{"formula": "clean TiN(100) surface", "case": "reaction [C4H9S]* + SiH3(NSi2H6) → NSi2H6* + [C4H9S]SiH3 at a full inhibitor layer of butanethiol (bound by BuSH → C4H9S* + ½ H2; 5.6 per nm²), less one molecule per cell,, 1.78 nm² periodic slab model", "xc": "r2SCAN+rVV10", "remark": "an unconfirmed saddle; other bonds change too; the reference layer relaxed to a lower form", "Si–S distance of the forming or breaking bond in the activated complex [Å]": 2.40, "N–Ti distance of the forming or breaking bond in the activated complex [Å]": 2.54, "Si–N distance of the forming or breaking bond in the activated complex [Å]": 1.90, "S–Ti distance of the forming or breaking bond in the activated complex [Å]": 3.56}